Computed values

Crystal; Symmetry; Functional; Electron band mass [m_e]
BaSr₂Nb₂O₈; R3̄m, no. 166; r2SCAN, without spin-orbit coupling, over all directions; 0.48